Computed values

Crystal & Case & Theory & Result \\
\hline
elementary step C2H2* + O* → CHC* + OH* on Mo(111) & - & RPBE//rev-vdW-DF2 & energy barrier measured from the isolated adsorbed reactants 1.09 eV \\
Si-substituted wurtzite Al0.67Sc0.33N (cation-site fraction 18.8%) with compensating cation vacancies (cation-site fraction 6.25%) & single-domain, fully relaxed Al20Sc16Si9N48 supercell, one special quasi-random structure & r2SCAN+rVV10 & clamped-ion piezoelectric coefficient e33 -0.46 C/m²; ion-relaxation contribution to e33 3.03 C/m²; C33 (clamped-ion) 386 GPa \\